Calculated properties

Within transition-state theory on rev-vdW-DF2//r2SCAN+rVV10, the reaction [C5H7O2]* + HfCpCl3 → Cl* + [C5H7O2]Hf(C5H5)Cl2* (HfCpCl3 = trichloro(cyclopentadienyl)hafnium) at a full inhibitor layer of acetylacetone (enol) (bound by Hacac + OH* → C5H7O2* + H2O; 3.3 per nm²), less one molecule per cell, on a-HfO2 with a surface OH coverage of 6.7 per nm² (A = 1.19 nm², P = 10 Pa) (remark: not checked against measurements; a higher saddle may lie on the way; an unconfirmed saddle; in the adsorbed product the ligand only bridges to the surface; one patch of a glass that a learned potential made; the product can fall back, so it assumes a further step that takes 1 s; with estimated vibrations) is found to have a log10 of the net rate per site in s⁻¹, ignoring competing reactions (150 °C) of -11.2, a log10 of the net rate per site in s⁻¹, ignoring competing reactions (250 °C) of -11.9 and a log10 of the net rate per site in s⁻¹, ignoring competing reactions (350 °C) of -12.4.
The reaction [C4H3S]* + Mo(CO)6 → [C4H3S]Mo(CO)5* + CO at a full inhibitor layer of thiophene (bound by thiophene → C4H3S* + ½ H2; 3.9 per nm²), less one molecule per cell, on clean (100)-oriented TiN surface (A = 1.78 nm², P = 10 Pa) was studied in transition-state theory on optB88-vdW//r2SCAN+rVV10 (remark: not checked against measurements; from a constrained structure, not a true saddle; with estimated vibrations), where its Arrhenius activation energy of the reaction from the adsorbed state (250 °C) equals 1.90 eV, its log10 of the rate constant of the reaction from the adsorbed state in s⁻¹ (250 °C) equals -5.2 and its log10 of the reaction probability per collision (250 °C) equals -13.1.
MoCl5 adsorbed on a full inhibitor layer of aniline (bound by aniline → C6H6N* + ½ H2; 4.0 per nm²) on Ru(0001) + (2×2)-O_hcp at θ = 1/4 (A = 1.76 nm², P = 10 Pa) was studied in transition-state theory on rev-vdW-DF2//r2SCAN+rVV10 (remark: not checked against measurements; each molecule is taken to wait as the bound ion; the adsorbed precursor is ionized, so this holds only at about one per cell; with estimated vibrations), where its log10 of the equilibrium fractional coverage by the intact molecule, ignoring reactions (400 °C) equals -4.2.
Within transition-state theory on optB88-vdW//r2SCAN+rVV10, the reaction O-H* + RuCp2 → O-Ru(C5H5)* + CpH (RuCp2 = bis(cyclopentadienyl)ruthenium) on dried amorphous SiO2, with strained, exposed Si and 1.4 free OH per nm² (1.45 nm² cell, gas at 10 Pa) (remark: not checked against measurements; one patch of a glass that a learned potential made; the slab has a lower form) is found to have a Arrhenius activation energy of desorption of the gaseous product (250 °C) of 1.43 eV and a log10 of the rate constant of desorption of the gaseous product in s⁻¹ (250 °C) of 4.7.
Within RPBE//r2SCAN+rVV10, an inhibitor layer of CF3C2H4SH (bound by CF3C2H4SH → C3H4SF3* + ½ H2) on clean (111) facet of Cu (1.48 nm² supercell) (remark: r2SCAN+rVV10 missed its lab check on layers' densities and losses) is found to have a reaction energy per added molecule (from 0 to 0.7 per nm²) of -0.10 eV.
The reaction Hf(NMe2)4 → C8H23HfN4* + H* (by C-H scission; Hf(NMe2)4 = tetrakis(dimethylamido)hafnium) at a full inhibitor layer of phenylphosphonic acid (bound by PhPO3H2 → PC6H6O3* + ½ H2; 2.0 per nm²) on clean (110) facet of W (1.48 nm² supercell) was studied in rev-vdW-DF2//r2SCAN+rVV10 (remark: not checked against measurements; an unconfirmed saddle; other bonds change too; the true top may be higher), where its transition-state energy (relative to the separated reactants) equals -0.74 eV and its shift of the transition-state energy by the inhibitor (inhibited less uninhibited surface, each at its best site) equals 2.30 eV.